Computed values

[r2SCAN meta-GGA] melilite-type Na₂LiBe₂F₇, (110) surface, outermost layer half a layer of Li, subsurface 2 F: occupied surface-state energy referenced to the valence band top = 0.49 eV, surface LUMO depth below the bulk conduction band minimum = 0.12 eV, mean in-plane tensile surface stress = 0.3 N/m
[r2SCAN meta-GGA] Cu2ZnSiTe2Se2 (space group C2), (001) surface, ending in half a plane of Zn over Te: calculated energy gap at the surface = 0.72 eV